With r2SCAN+rVV10//rev-vdW-DF2, we obtain for the reaction Ti(HN(CH3)2)(N(CH3)2)(NH2)(Cp)* → Ti(N(CH3)2)(NH2)(Cp)* + HN(CH3)2* on N/Ti-terminated TiN(100) (remark: the same calculation in rev-vdW-DF2 missed its lab check) a barrier height from the adsorbed reactant to the transition state of 0.32 eV.
Calculations on MoH2Cp2* → MoH2(Cp)* + (Cp)* on Mo(110) at an O precoverage of 11.4 nm⁻² (1.75 nm² of surface per periodic cell) with rev-vdW-DF2 (remark: this method missed its lab check on clean surfaces' barriers; an adsorbate's ring lies on the surface, and has nearly left its metal; the layer has a lower arrangement that the search missed; the barrier may be far too high, as the path may not begin at the reactant's lowest pose; the saddle has no imaginary mode on a rigid slab; the layer rearranges into a higher form than its reference, and a lower one may exist) yield a barrier height from the adsorbed reactant to the transition state of 0.79 eV.
With rev-vdW-DF2, we obtain for the reaction Al(CH3CH(CH2)CH3)I* → Al(CH3CH(CH2)CH3)* + I* on Al/Cu-terminated η2-CuAl(001) (axes b < c < a) (remark: this method missed its lab check) a barrier height from the adsorbed reactant to the transition state of 0.17 eV.
With r2SCAN+rVV10//rev-vdW-DF2, we obtain for the reaction SiH3Cl* → SiH3* + Cl* on Ni/Si-terminated NiSi(111) precovered with 1.9 (Cp) per nm² (1.54 nm² of surface per periodic cell) (remark: the same calculation in rev-vdW-DF2 missed its lab check on clean surfaces' barriers; an adsorbed state may be short-lived) a barrier height from the adsorbed reactant to the transition state of 0.17 eV.
Calculations on Cl stripping from SiCl3OC(CH3)(CHC(CH3)(O))* to SiCl2OC(CH3)(CHC(CH3)(O))* + Cl* on ScSi(010) with Sc/Si termination (axes c < a < b) with RPBE//rev-vdW-DF2 (remark: a lower, chelated state may have been missed; it probably has a faster way to split) yield a barrier height from the adsorbed reactant to the transition state of 0.12 eV.
Calculations on the decomposition of Co(CO)2* to Co(CO)* + CO* on the (110) face of CoAl terminated by both aluminum and cobalt and carrying 13.2 Al adatoms per square nanometer (0.91 nm² of surface per periodic cell) with rev-vdW-DF2 (remark: this method missed its lab check on clean surfaces' barriers) yield a barrier height from the adsorbed reactant to the transition state of 0.65 eV, a reverse Ea relative to isolated adsorbed products of 1.10 eV and a ΔΔE_TS (covered − clean, each vs. gas phase) of -0.65 eV.
Calculations on SiH2I2* → SiHI2* + H*, Co/Si-terminated CoSi(100), 3.2 Me-amd nm⁻² precoverage (1.56 nm² cell, Me-amd: N,N'-dimethylacetamidinate) with rev-vdW-DF2 (remark: this method missed its lab check on clean surfaces' barriers; it may split as it lands; the layer has a lower arrangement that the search missed; the barrier may be too low, as DFT didn't follow the whole path) yield a barrier height from the adsorbed reactant to the transition state of 0.50 eV.
Calculations on AlCl3(ads) → AlCl2(ads) + Cl(ads) on Al-terminated Al3Ti(110), N(CH3)2-precovered at 3.6 nm⁻² (1.4 nm² of surface per periodic cell) with r2SCAN+rVV10//rev-vdW-DF2 (remark: the same calculation in rev-vdW-DF2 missed its lab check on clean surfaces' barriers; the barrier may be too high, as the path starts above the reactants' lowest state) yield a barrier height from the adsorbed reactant to the transition state of 1.45 eV, an apparent activation energy relative to the gas-phase reactant of -0.47 eV and a ΔΔE_TS (covered − clean, each vs. gas phase) of 1.38 eV.